Simulation summary

monoclinic ReSrO₃ (C2/m, monoclinic), point defect Nb_Re, substitution level 1/6 by rev-vdW-DF2+U → net spin moment of the cell 1.998 μB, largest spin moment on one atom 1.035 μB